With r²SCAN, we obtain for BaCoZn3 (space group Pm-3m) an elastic constant (C11) of 137 GPa, an elastic constant (C12) of 21.9 GPa and an elastic constant (C44) of 16.8 GPa. With r²SCAN, we obtain for Ti10CoSb5 (space group I422) an elastic constant (C11) of 239 GPa, an elastic constant (C12) of 94.1 GPa, an elastic constant (C13) of 64.8 GPa, an elastic constant (C33) of 208 GPa, an elastic constant (C44) of 51.1 GPa and an elastic constant (C66) of 88.5 GPa. Calculations on MgZr2Ti (space group P4/mmm) with r²SCAN yield an elastic constant (C11) of 151 GPa, an elastic constant (C12) of 35.8 GPa, an elastic constant (C13) of 52.2 GPa, an elastic constant (C33) of 106 GPa, an elastic constant (C44) of 52.1 GPa and an elastic constant (C66) of 21.2 GPa. Calculations on ScTe2 (space group Immm) with r²SCAN+rVV10 yield an elastic constant (C11) of 94.6 GPa, an elastic constant (C12) of 28.1 GPa, an elastic constant (C13) of 31.9 GPa, an elastic constant (C22) of 140 GPa, an elastic constant (C23) of 23.9 GPa and an elastic constant (C33) of 99.9 GPa.